Computed values

Q: What does RPBE on r2SCAN geometries give for one impact of a neutral 6.8 eV Xe atom on uncovered Pt(111) substrate (incident at 45° from the normal, on a line that passes 0.88 Å from Pt at the top and 1.29 Å from Pt at the top, slab at 0 K, at the moment of the greatest force on the projectile) (remark: not checked against measurements; one trajectory, not a mean)?
A: The potential energy referenced to the undisturbed surface and a distant projectile is 4.18 eV.

Q: What does r2SCAN+rVV10 on r2SCAN geometries give for one impact of a neutral 8 eV He atom on uncovered W(100) substrate (incident along the normal, on a line that passes 0.53 Å from W at the top and 1.73 Å from W 1.5 Å below the top, slab at 0 K, at the moment of the greatest force on the projectile) (remark: not checked against measurements; one trajectory, not a mean)?
A: The potential energy referenced to the undisturbed surface and a distant projectile is 6.83 eV.

Q: What does RPBE on r2SCAN geometries give for one impact of a neutral 25 eV Ar atom on Si(100)-(2×1), with one F on each dimer atom (incident along the normal, aimed at a point 0.1 Å from the middle of the widest gap between the top atoms, on a line that passes 1.89 Å from Si 1.2 Å below the top and 0.15 Å from Si 2.5 Å below the top, slab at 0 K, at the moment of the greatest force on the projectile) (remark: not checked against measurements; one trajectory, not a mean)?
A: The potential energy referenced to the undisturbed surface and a distant projectile is 14.40 eV.